C-type Pm2O3 (temperature: 600 K) was studied in r2SCAN, where its cutoff frequency for 50% of the phonon heat transport equals 45 1/cm and its cutoff frequency for 90% of the phonon heat transport equals 108 1/cm.